First-principles data

* nitrogen incorporated in place of oxygen in an amorphous oxide of In, Ga and Zn in the atomic ratio 3:1:1, O site, original bond lengths 1.92 Å (Zn), 2.06 Å (In), 2.08 Å (In): DD-PBE0 (remark: a learned potential made the glass; not checked against measurements, and a related check on crystals missed; a single hole may be bound too weakly; one site in one model; includes a lasting rearrangement of the glass) transition level below conduction band (+1/0) 0.68 eV, transition level above valence band (+1/0) 2.26 eV
* nitrogen incorporated in place of oxygen in an amorphous oxide of In, Ga and Zn in the atomic ratio 2:3:1, O site, original bond lengths 1.98 Å (Ga) and 2.14, 2.20, 2.28 Å (In): r2SCAN meta-GGA (remark: a learned potential made the glass; not checked against measurements, and a related check on crystals missed; the RPA puts such levels lower in energy; one site in one model) transition level below conduction band (+1/-1) 0.40 eV
* oxygen interstitial (O_i) in amorphous InGaZnO4, at a site where it rests at charge 0 as a peroxide ion, with O bonded to In at 2.22 Å, and O bonded to Ga at 1.92 Å, Ga at 2.08 Å, In at 2.39 Å: HSE06 (relaxed in HSE06) (remark: a learned potential made the glass; not checked against measurements, and a related check on crystals missed; one site in one model; a lower form exists; includes a lasting rearrangement of the glass) transition level below conduction band (-1/-2) 1.35 eV, transition level above valence band (0/-2) 1.51 eV, transition level above valence band (-1/-2) 1.38 eV
* nitrogen incorporated in place of oxygen in an amorphous oxide of In, Ga and Zn in the atomic ratio 2:2:1, arithmetic mean of 3 sites, each with 1 In and 2 Ga adjacent to the replaced O atom: HSE06 hybrid DFT (remark: a learned potential made the glass; not checked against measurements, and a related check on crystals missed; a single hole may be bound too weakly) transition level below conduction band (+1/0) 0.92 eV, transition level above valence band (+1/0) 1.56 eV